BiOBr [Pnma, orthorhombic] by r2SCAN+rVV10 → calculated band gap 3.08 eV; vs measured: BiOBr (P4/nmm): band gap 2.87 eV